First-principles data

Crystal, Symmetry, System, Theory, Volume [Å³/atom]
sodium zirconium bismuth telluride NaZr₂BiTe₂, R-3m, at 1.5 GPa, PBEsol, 26.4
BrCa₄IP₂, P2/m, -, PET-MAD-S 1.6 (machine-learned potential), 28.6
MgO2, Pa-3, +3% uniaxial strain along [001], r2SCAN, 9.6
PbSTe₃Zn₃, R3m, -, MACE-MPA-0 (machine-learned potential), 30.6